First-principles data

## PbHg₅S₂Te₄ (space group #156)
DFT (PBEsol) results
ΔE_f: -0.10 eV/atom

## ZrTiTa₂N₄ (space group #25), biaxially strained by +2% in the (001) plane, cell otherwise fixed
DFT (PBEsol) results
density of electronic states g(E) within roughly 0.2 eV on either side of the Fermi level: 0.366 states/eV per atom
elastic strain energy: 18.85 meV per atom
average in-plane stress (tensile positive): 13.99 GPa